DFT results

LaAu$_{5}$S$_{4}$ in P-1
functional: r²SCAN
electrons per atom (filled shells, La 5d): 1.6
electrons per atom (filled shells, La 4f): 0.2
band centre from the valence band top (filled shells, La 4f): -1.91 eV
electrons per atom (filled shells, Au 5d): 9.6
band centre from the valence band top (filled shells, Au 5d): -3.62 eV
electrons per atom (filled shells, S 3p): 4.7

Nd3Os4Ge13 in Pm-3n
functional: r²SCAN
electrons per atom (filled shells, Ge 4p): 2.6
band centre from the Fermi level (filled shells, Ge 4p): -3.39 eV

Zr$_{3}$Ni$_{4}$Ge$_{2}$ in P-62m
functional: r²SCAN
electrons per atom (filled shells, Ge 4p): 3.2
band centre from the Fermi level (filled shells, Ge 4p): -3.21 eV

AsO2 in Pnma
functional: r2SCAN+rVV10
electrons per atom (filled shells, As 4s): 1.0
band centre from the valence band top (filled shells, As 4s): -7.15 eV
electrons per atom (filled shells, As 4p): 1.4
band centre from the valence band top (filled shells, As 4p): -4.24 eV
electrons per atom (filled shells, O 2p): 4.9
band centre from the valence band top (filled shells, O 2p): -2.66 eV

Sc$_{3}$Zr$_{2}$TaN$_{6}$ in C2/m
functional: r²SCAN
electrons per atom (filled shells, Sc 3d): 1.5
band centre from the Fermi level (filled shells, Sc 3d): -4.16 eV
electrons per atom (filled shells, Zr 4d): 2.4
band centre from the Fermi level (filled shells, Zr 4d): -4.47 eV
electrons per atom (filled shells, Ta 5d): 3.1
band centre from the Fermi level (filled shells, Ta 5d): -4.50 eV

Ho$_{2}$Rh$_{3}$Ge$_{5}$ in Ibam
functional: r²SCAN
electrons per atom (filled shells, Ge 4p): 2.7
band centre from the Fermi level (filled shells, Ge 4p): -3.77 eV

KLiTlI$_{3}$ in P2$_{1}$/m
functional: r2SCAN+rVV10
electrons per atom (filled shells, K 3p): 6.0
band centre from the valence band top (filled shells, K 3p): -13.13 eV
electrons per atom (filled shells, Tl 6s): 2.0
band centre from the valence band top (filled shells, Tl 6s): -3.76 eV
electrons per atom (filled shells, Tl 6p): 0.9
electrons per atom (filled shells, I 5p): 5.5

Sc$_{5}$Ge$_{2}$As in I4/mcm
functional: r²SCAN
electrons per atom (filled shells, Sc 3d): 1.9
band centre from the Fermi level (filled shells, Sc 3d): -1.67 eV
electrons per atom (filled shells, Ge 4s): 1.4
band centre from the Fermi level (filled shells, Ge 4s): -8.86 eV
electrons per atom (filled shells, Ge 4p): 3.3
band centre from the Fermi level (filled shells, Ge 4p): -2.68 eV

LaZn3As3 in Pnma
functional: r²SCAN
electrons per atom (filled shells, La 5d): 1.9
electrons per atom (filled shells, La 4f): 0.2
band centre from the valence band top (filled shells, La 4f): -1.69 eV
electrons per atom (filled shells, Zn 3d): 10
band centre from the valence band top (filled shells, Zn 3d): -7.44 eV
electrons per atom (filled shells, As 4s): 1.7

Cs3LiMg2Br8 in P-3m1
functional: r2SCAN+rVV10
electrons per atom (filled shells, Cs 5p): 6.0
band centre from the valence band top (filled shells, Cs 5p): -6.38 eV
electrons per atom (filled shells, Br 4p): 5.8
band centre from the valence band top (filled shells, Br 4p): -0.96 eV

C$_{3}$H$_{9}$Cl$_{3}$N$_{2}$Si in P2$_{1}$/c
functional: r2SCAN+rVV10
electrons per atom (filled shells, C 2p): 3.2
band centre from the valence band top (filled shells, C 2p): -5.02 eV
electrons per atom (filled shells, Cl 3p): 5.4
band centre from the valence band top (filled shells, Cl 3p): -3.38 eV

PbLu$_{2}$Te$_{4}$ in P2/m
functional: r2SCAN+rVV10
electrons per atom (filled shells, Te 5s): 1.7
band centre from the valence band top (filled shells, Te 5s): -10.68 eV
electrons per atom (filled shells, Te 5p): 4.5
band centre from the valence band top (filled shells, Te 5p): -2.11 eV

NaPbCrF6 in P-31c
functional: r2SCAN+U
electrons per atom (filled shells, F 2p): 5.6
band centre from the valence band top (filled shells, F 2p): -3.69 eV

Ni$_{6}$Zn$_{5}$Sn in Cmmm
functional: r²SCAN
electrons per atom (filled shells, Sn 5p): 3.4
band centre from the Fermi level (filled shells, Sn 5p): -4.62 eV

Ba3BiSb2O9 in P-3m1
functional: r²SCAN
electrons per atom (filled shells, Ba 5p): 5.9
band centre from the Fermi level (filled shells, Ba 5p): -13.88 eV
electrons per atom (filled shells, Bi 6s): 1.7
band centre from the Fermi level (filled shells, Bi 6s): -9.84 eV
electrons per atom (filled shells, Bi 6p): 1.2
band centre from the Fermi level (filled shells, Bi 6p): -6.56 eV

MnPt$_{3}$Sb$_{8}$ in R-3
functional: r²SCAN
electrons per atom (filled shells, Mn 3d): 5.6
band centre from the Fermi level (filled shells, Mn 3d): -3.00 eV
electrons per atom (filled shells, Pt 5d): 8.9
band centre from the Fermi level (filled shells, Pt 5d): -3.87 eV
electrons per atom (filled shells, Sb 5s): 1.7
band centre from the Fermi level (filled shells, Sb 5s): -9.30 eV

MgZr9In2 in P4/mmm
functional: r²SCAN
electrons per atom (filled shells, Zr 4d): 3.2
band centre from the Fermi level (filled shells, Zr 4d): -1.32 eV
electrons per atom (filled shells, In 5s): 1.1
band centre from the Fermi level (filled shells, In 5s): -6.24 eV
electrons per atom (filled shells, In 5p): 2.5
band centre from the Fermi level (filled shells, In 5p): -2.28 eV

Ba$_{2}$InAsO in P2$_{1}$/m
functional: r2SCAN+rVV10
electrons per atom (filled shells, Ba 5p): 5.9
band centre from the valence band top (filled shells, Ba 5p): -13.30 eV
electrons per atom (filled shells, In 5s): 1.4
band centre from the valence band top (filled shells, In 5s): -4.50 eV
electrons per atom (filled shells, In 5p): 1.7
band centre from the valence band top (filled shells, In 5p): -2.11 eV

CaYNi$_{2}$P$_{2}$ in P-3m1
functional: r²SCAN
electrons per atom (filled shells, Y 4d): 2.1
electrons per atom (filled shells, Ni 3d): 9.0
band centre from the Fermi level (filled shells, Ni 3d): -1.90 eV
electrons per atom (filled shells, P 3p): 4.2
band centre from the Fermi level (filled shells, P 3p): -3.69 eV

Pb2CrO5 in C2/m
functional: r²SCAN
electrons per atom (filled shells, O 2p): 4.7
band centre from the valence band top (filled shells, O 2p): -2.77 eV

Sc$_{4}$GaC$_{2}$As in P-6m2
functional: r²SCAN
electrons per atom (filled shells, Sc 3d): 1.7
electrons per atom (filled shells, Ga 4s): 1.4
band centre from the Fermi level (filled shells, Ga 4s): -5.32 eV
electrons per atom (filled shells, Ga 4p): 2.3
band centre from the Fermi level (filled shells, Ga 4p): -1.41 eV
electrons per atom (filled shells, C 2p): 3.5

KAg$_{2}$CrCl$_{6}$ in R3
functional: r2SCAN+U+rVV10
electrons per atom (filled shells, Cl 3p): 5.5
band centre from the valence band top (filled shells, Cl 3p): -2.89 eV

C$_{13}$H$_{11}$NO$_{5}$ in P-1
functional: r2SCAN+rVV10
electrons per atom (filled shells, C 2p): 2.6
band centre from the valence band top (filled shells, C 2p): -5.33 eV
electrons per atom (filled shells, H 1s): 0.6
band centre from the valence band top (filled shells, H 1s): -6.49 eV
electrons per atom (filled shells, O 2p): 4.7
band centre from the valence band top (filled shells, O 2p): -3.93 eV

LaCu$_{4}$Ag$_{8}$ in I4/mmm
functional: r²SCAN
electrons per atom (filled shells, La 5d): 2.3
band centre from the Fermi level (filled shells, La 5d): -2.75 eV
electrons per atom (filled shells, La 4f): 0.2
band centre from the Fermi level (filled shells, La 4f): -2.50 eV
electrons per atom (filled shells, Cu 3d): 9.8
band centre from the Fermi level (filled shells, Cu 3d): -2.66 eV